At the DFT (PBEsol) level, a Zn-on-Al substitution (site 1 of 5) in InAl$_{5}$As$_{6}$ in Cm (20% Zn-doped) shows a computed largest eigenvalue gap in the neighborhood of the Fermi level of 1.145 eV and a computed gap between the highest occupied and lowest unoccupied levels of 0.000 eV.